Calculated properties

When Ru4Al3Ge (Pmmm) is calculated with LDA+SOC, the density of states within about 0.2 eV of the Fermi level is 0.682 states/eV per atom. We ran PBEsol on La3Zn2Ge (Cmmm, no. 65) and found that its density of states within about 0.2 eV of the Fermi level is 0.803 states/eV per atom, its shear modulus (Hill average) is 18.67 GPa, its Young's modulus (Hill average) is 50.46 GPa, its Drude plasma energy (mean over directions) is 3.011 eV, its resistivity times mean free path, ρλ (mean over directions) is 19.03 10⁻¹⁶ Ω m² and its Poisson's ratio (Hill average) is 0.351. When MoCu2Al (P2/m, no. 10) is calculated with r²SCAN, the density of states within about 0.2 eV of the Fermi level is 0.468 states/eV per atom, the mean Fermi velocity is 3.850 10⁵ m/s, the Drude plasma energy (mean over directions) is 4.697 eV and the resistivity times mean free path, ρλ (mean over directions) is 12.54 10⁻¹⁶ Ω m². We ran LDA on MgCuNiAl (F-43m, no. 216) and found that its density of states within about 0.2 eV of the Fermi level is 0.344 states/eV per atom and its mean Fermi velocity is 8.908 10⁵ m/s. When Al5NAs4 (Imm2, no. 44) (lattice fixed to that of Ga5NAs4) is calculated with optB86b-vdW, the density of states within about 0.2 eV of the Fermi level is 0.011 states/eV per atom. When BaCuZnIn (R3m, no. 160) (lattice fixed to that of BaPtZnIn) is calculated with PBEsol, the density of states within about 0.2 eV of the Fermi level is 0.679 states/eV per atom, the mean Fermi velocity is 4.121 10⁵ m/s, the Drude plasma energy (mean over directions) is 4.471 eV, the Drude plasma energy (in the basal plane) is 4.983 eV, the Drude plasma energy (along c) is 3.210 eV and the resistivity times mean free path, ρλ (mean over directions) is 16.04 10⁻¹⁶ Ω m². When Hf2ZrSe2Te4 (P3m1) (-1.6% uniaxial strain along [11-20]) is calculated with HSE06+D3(BJ), the density of states within about 0.2 eV of the Fermi level is 0.147 states/eV per atom, the energy relative to the unstrained cell is 1.808 meV/atom and the uniaxial stress, positive in tension is -1.228 GPa. When Ti3Ir2Ga3 (P-62m, no. 189) is calculated with optB88-vdW, the density of states within about 0.2 eV of the Fermi level is 0.413 states/eV per atom. When CuInSb (P3m1) (on the lattice of AuInSb) is calculated with r²SCAN, the density of states within about 0.2 eV of the Fermi level is 0.450 states/eV per atom, the mean Fermi velocity is 9.544 10⁵ m/s, the Drude plasma energy (mean over directions) is 6.760 eV, the Drude plasma energy (in the basal plane) is 6.796 eV, the Drude plasma energy (along c) is 6.687 eV and the resistivity times mean free path, ρλ (mean over directions) is 10.80 10⁻¹⁶ Ω m². When TaAs (P-6m2) is calculated with PBEsol, the density of states within about 0.2 eV of the Fermi level is 0.142 states/eV per atom, the shear modulus (Hill average) is 114.6 GPa, the Young's modulus (Hill average) is 285.9 GPa, the elastic constant C11 is 264.3 GPa, the elastic constant C12 is 109.3 GPa and the elastic constant C13 is 156.4 GPa. We ran WC on Zr2VAuN (P4/mmm) and found that its density of states within about 0.2 eV of the Fermi level is 0.764 states/eV per atom. When Sc2AlTl (Fm-3m, no. 225) is calculated with HSE06, the density of states within about 0.2 eV of the Fermi level is 0.449 states/eV per atom and the mean Fermi velocity is 3.995 10⁵ m/s. When RhGe2 (Fm-3m) is calculated with PBEsol, the density of states within about 0.2 eV of the Fermi level is 0.403 states/eV per atom, the mean Fermi velocity is 7.344 10⁵ m/s, the shear modulus (Hill average) is 18.25 GPa, the Young's modulus (Hill average) is 52.47 GPa, the elastic constant C11 is 161.5 GPa and the elastic constant C12 is 129.6 GPa. We ran r²SCAN on Ta3B4 (Immm, no. 71) and found that its density of states within about 0.2 eV of the Fermi level is 0.253 states/eV per atom. We ran PBEsol on BaSrZnAl (R3m, no. 160) and found that its density of states within about 0.2 eV of the Fermi level is 1.132 states/eV per atom, its mean Fermi velocity is 2.295 10⁵ m/s, its shear modulus (Hill average) is 8.59 GPa, its Young's modulus (Hill average) is 21.99 GPa, its elastic constant C11 is 38.36 GPa and its elastic constant C12 is 4.68 GPa. When CdP2 (P63/mmc, no. 194) is calculated with HSE06, the density of states within about 0.2 eV of the Fermi level is 0.118 states/eV per atom. When delta-AuSn (P63/mmc) (-0.5% uniaxial strain along [0001]) is calculated with MS2, the density of states within about 0.2 eV of the Fermi level is 0.322 states/eV per atom, the mean Fermi velocity is 11.66 10⁵ m/s, the energy relative to the unstrained cell is 0.193 meV/atom and the uniaxial stress, positive in tension is -0.808 GPa. We ran N12 on MgTiZn (P4/nmm) (on the lattice of MgHfZn) and found that its density of states within about 0.2 eV of the Fermi level is 0.785 states/eV per atom. We ran r²SCAN on Ru2Si (P-62m) (on the lattice of Pd2Si) and found that its density of states within about 0.2 eV of the Fermi level is 0.759 states/eV per atom, its spin polarisation near the Fermi level is -31.00 % and its largest spin moment on one atom is 0.800 μB. When IrPtCu2 (P4mm, no. 99) (lattice fixed to that of IrNiCu2) is calculated with LDA, the density of states within about 0.2 eV of the Fermi level is 0.795 states/eV per atom and the mean Fermi velocity is 3.910 10⁵ m/s. When TiTaGaC (P-3m1) (+3% biaxial strain in the (0001) plane) is calculated with r2SCAN+SOC, the density of states within about 0.2 eV of the Fermi level is 0.335 states/eV per atom, the energy relative to the unstrained cell is 26.32 meV/atom and the mean in-plane stress, positive in tension is 9.645 GPa. When HfZrCu (P4/mmm, no. 123) is calculated with r²SCAN (remark: doubtful: the average over energy may be far from the value at the Fermi level itself, and can even change the other way), the density of states within about 0.2 eV of the Fermi level is 0.515 states/eV per atom. We ran AM05 on ZnRh3 (P-6m2, no. 187) and found that its density of states within about 0.2 eV of the Fermi level is 1.197 states/eV per atom and its mean Fermi velocity is 3.274 10⁵ m/s. We ran HSE06 on BaLaIr2Ge2 (P4mm) (remark: doubtful: it relaxed to a cell whose proportions differ from the given one's by over 8%) and found that its density of states within about 0.2 eV of the Fermi level is 0.459 states/eV per atom, its shear modulus (Hill average) is 29.35 GPa, its Young's modulus (Hill average) is 67.55 GPa, its elastic constant C11 is 141.8 GPa, its elastic constant C12 is 46.69 GPa and its elastic constant C13 is 13.66 GPa. When trigonal BaSi2 (P-3m1) (-2.4% uniaxial strain along [0001]) is calculated with OFR2, the density of states within about 0.2 eV of the Fermi level is 0.352 states/eV per atom, the mean Fermi velocity is 5.559 10⁵ m/s, the energy relative to the unstrained cell is 3.838 meV/atom and the uniaxial stress, positive in tension is -1.609 GPa. We ran SOGGA on Ti2Cr (Cmcm, no. 63) (biaxially strained by -1.5% in the (001) plane, cell otherwise fixed) and found that its density of states within about 0.2 eV of the Fermi level is 1.385 states/eV per atom, its energy relative to the unstrained cell is 6.793 meV/atom and its mean in-plane stress, positive in tension is -5.109 GPa. When MoAg2 (R-3m) is calculated with BEEF-vdW, the density of states within about 0.2 eV of the Fermi level is 0.746 states/eV per atom and the mean Fermi velocity is 5.654 10⁵ m/s. We ran BLYP on V2CSi (Pmn21, no. 31) (lattice fixed to that of Mo2CSi) and found that its density of states within about 0.2 eV of the Fermi level is 0.616 states/eV per atom. When HgGa4P4Te (R3m, no. 160) (biaxially strained by -3.6% in the (0001) plane, cell otherwise fixed) is calculated with BLYP, the density of states within about 0.2 eV of the Fermi level is 0.131 states/eV per atom. We ran LDA on AgAlGe (F-43m, no. 216) and found that its density of states within about 0.2 eV of the Fermi level is 0.233 states/eV per atom, its mean Fermi velocity is 8.489 10⁵ m/s, its elastic constant C11 is 88.07 GPa, its elastic constant C12 is 83.46 GPa and its elastic constant C44 is -4.68 GPa. We ran LAK on NbRh2Pd (P4/mmm, no. 123) and found that its density of states within about 0.2 eV of the Fermi level is 0.809 states/eV per atom and its mean Fermi velocity is 3.229 10⁵ m/s. We ran optB88-vdW on Mg2Sc6O (Fm-3m, no. 225) and found that its density of states within about 0.2 eV of the Fermi level is 1.050 states/eV per atom.